Calculated properties

compound	symmetry	case	theory	remark	result
a-InGaZnO4 (cooling rate 3 K/ps)	-	O atom (bonded to 1 In, 1 Ga and 1 Zn; 3.10 Å from the defect) at an O vacancy (charge +2; the missing O was bonded to 2 In, 1 Ga and 1 Zn; nearest metals Zn at 2.0 Å, In at 2.4 Å, Ga at 2.6 Å, In at 2.8 Å and Zn at 3.2 Å)	HSE06 on r²SCAN geometries	such values missed their lab check; a learned potential made the glass	NQCC C_Q for ¹⁷O 5.50 MHz
Fe(OH) + O⁺ + 2e⁻ channel in the electron ionization of gas-phase FeO(OH)	-	-	CCSD(T)//ωB97X-D3(BJ)	not checked against measurements; a large triples correction; a ground state's spin is unsure	thermodynamic energy threshold E_thr at 0 K 18.21 eV
amorphous In-Ga-Zn-O (In:Ga:Zn = 2:1:1)	-	Zn atom (bonded to 4 O at 1.90 to 2.08 Å), defect-free, quenched sample 7	r²SCAN with semicore states	such values missed their lab check; a learned potential made the glass	C_Q(⁶⁷Zn) -21.9 MHz
amorphous In-Ga-Zn-O (In:Ga:Zn = 5:1:6)	-	Ga atom (bonded to 4 O; to 5 O without the defect; 2.05 Å from the defect) at an O vacancy (charge +2; the missing O was bonded to 1 In, 1 Ga and 2 Zn; nearest metals Zn at 2.0 Å, Ga at 2.1 Å, In at 2.3 Å, Zn at 2.8 Å and Zn at 3.0 Å)	HSE06 on r²SCAN geometries	such values missed their lab check; a learned potential made the glass	⁷¹Ga QCC (C_Q) 28.0 MHz
amorphous In-Ga mixed oxide with a molar In-to-Ga ratio of 3:1	-	In atom (bonded to 6 O; 3.04 Å from the defect) at an O vacancy holding two H (charge +2; as one H on metal and a hydroxyl; the missing O was bonded to 1 In and 2 Ga; nearest metals Ga at 1.7 Å, Ga at 2.2 Å, In at 2.4 Å, In at 3.2 Å and Ga at 3.4 Å)	r2SCAN	not checked against measurements; a learned potential made the glass; includes a lasting rearrangement of the glass; without the cell's charged background, about 0.2 eV higher per unit of positive charge; with the core hole its sign may differ	ΔEB(In 1s, initial state) with respect to the pristine-film In average 0.31 eV; In 1s BE shift (initial state only, same atom, defective minus pristine) 0.33 eV
2H-MoS2	-	potassium substituting for molybdenum	DD-RSH-CAM	a further charge may be stable	upper limit of the stable charge-state range 0.00 e
reaction C2F5Br(g) → CF3CFBr(g) + F(g)	-	parent molecule: bromopentafluoroethane	ωB97M-V//ωB97X-D3(BJ)	not checked against measurements	ΔE_diss(0 K) 4.97 eV
Cl substituting for O in a TiN(001)/monoclinic ZrO2(010)/TiN(001) stack carrying 5.5 extra O atoms per nm²	-	2.1 Å from the electrode's outer plane at interface 1, at a site bonded to 1 Ti + 2 Zr, 9.2×10¹³ per cm²	LAK	one site in one model	electrons donated by the defect to the electrode (Bader) 0.38; net Bader charge of the Cl atom -0.71 e
a-Al2O3 (7.2 OH/nm²)	-	reaction O-H* + butanal → O-(butanal·H)*, 1.11 nm² cell	rev-vdW-DF2//r²SCAN+rVV10	not checked against measurements; includes a surface proton's move; one patch of a glass that a learned potential made; other bonds change too; the slab has a lower form	energy change of reaction from isolated reactants to adsorbed products -0.20 eV
amorphous Si3N4 with 4.3 NH2 and 4.3 NH per nm²	-	etch step (*N)2(*NH)SiF + H2O(g) → (*N)(*NH)SiF(OH) + *NH (H2O breaking the Si-N back bond (to *N)), at the Si that starts bonded to F at 1.61, N at 1.70, N at 1.78 and N at 1.82 Å, whose 1.82 Å bond breaks, 1.16 nm² cell	transition-state theory on rev-vdW-DF2//r²SCAN+rVV10	r2SCAN+rVV10 missed its lab check on barriers; its edge-sharing tetrahedra may be unusually reactive; one patch of a glass that a learned potential made; one site of one small amorphous model; the surface is metastable, as it has a lower form	log base 10 of the number of barrier crossings per second per open site from the gas at 250 °C and 1 Torr -5.3; log base 10 of the number of barrier crossings per second per open site from the gas at 600 °C and 1 Torr -2.6; decadic logarithm of the barrier-crossing rate constant in s⁻¹ from the adsorbed state at 25 °C -11.4; decadic logarithm of the barrier-crossing rate constant in s⁻¹ from the adsorbed state at 250 °C -1.6; decadic logarithm of the barrier-crossing rate constant in s⁻¹ from the adsorbed state at 600 °C 3.5
an isolated pair of neutral Mn and Cs atoms	-	lowest electronic state found, the interaction energy over the bare nuclei's repulsion	scalar-relativistic r²SCAN	not checked against measurements	screening function at r = 0.3 Å 0.129; screening function at r = 0.35 Å 0.102; screening function at r = 0.4 Å 0.0816; screening function at r = 0.45 Å 0.0659; screening function at r = 0.5 Å 0.0525; screening function at r = 0.6 Å 0.0340
WOCl4* + SiCl3* -> WOCl3* + SiCl4* on Si-terminated tetragonal WSi2 (112)	-	-	harmonic transition-state theory on RPBE//rev-vdW-DF2	a lower path, on which other bonds change too, may exist; the barrier may be far too high, as the path may not begin at the reactant's lowest pose; further bonds break past the saddle	log10 of the forward rate constant in s⁻¹ at 200 °C, per site at unit coverages -19.2; log10 of the forward rate constant in s⁻¹ at 300 °C, per site at unit coverages -13.7; log10 of the forward rate constant in s⁻¹ at 400 °C, per site at unit coverages -9.7
cubic Ag	#225	substitutional Cr on the Ag site at the maximum of the generalized stacking fault energy (GSFE) curve for 1/6[11-2] slip on the (111) plane	PBEsol on r²SCAN geometries	not checked against measurements	segregation energy at the site closest to the fault plane (negative = bound) 0.023 eV; segregation energy at the lowest-energy site near the fault (negative = bound) 0.002 eV
Sn–Pb pair (neutral atoms, isolated)	-	lowest electronic state found, spin-unrestricted	scalar-relativistic r²SCAN	-	net unpaired electron count at an internuclear distance of 1.6 Å 0.00; net unpaired electron count at an internuclear distance of 1.8 Å 0.00; net unpaired electron count at an internuclear distance of 2 Å 0.00; net unpaired electron count at an internuclear distance of 2.2 Å 2; net unpaired electron count at an internuclear distance of 2.4 Å 2
(-111)-oriented monoclinic HfO2 after surface hydroxylation (2.3 × 10¹⁴ terminal and 2.3 × 10¹⁴ bridging OH groups/cm²)	-	N atom (in C6H17HfN2O; bonded to 2 C and Hf) of the adsorbed product of the step O-Hf(NEtMe)3* + H2O → O-Hf(NEtMe)2(OH)* + HNEtMe (earlier: Hf(NEtMe)4 binds at O-H and loses NEtMe as HNEtMe), coverage 0.76 per nm²	HSE06 ΔSCF on r²SCAN+rVV10 geometries	its lab check passed, but had no case like this; the product may have lower forms	N 1s XPS peak position on a binding-energy scale zeroed at the adsorbate-free surface's vacuum level and calibrated with one measured line 402.68 eV
threefold-coordinated C atom with one dangling bond and three Si neighbours, near the interface between SiO2 and the polar (0001) and (000-1) faces of 4H-SiC (model no. 4)	-	0.8 Å into the 4H-SiC from interface 2, the C face, (000-1), of 4H-SiC against SiO2, total charge 0, reaction: C• + H2 → C-H + H	HISS	one path at one site in one model; the same calculation in HSE06 missed its lab check	saddle-point energy relative to the neutral dangling bond and H2 at infinite separation 1.08 eV; ΔE_rxn (separated reactants → separated products) 0.10 eV